At the LDA level, ordered Hf0.25Ti0.75Si [Pmn2_1] shows an a-axis lattice constant of 3.626 angstrom, a b lattice parameter of 12.99 angstrom, a unit cell dimension c of 4.994 angstrom, a mass density of 6.132 g/cc, an average nearest-neighbor distance of 2.472 angstrom and a minimum distance from Si to its nearest neighbors of 2.387 angstrom.